- rhombohedral magnesium metastannate (MgSnO3) in R3c, no. 161, (01-15) surface: r²SCAN (remark: may be polar) specific surface energy 1.92 J m-2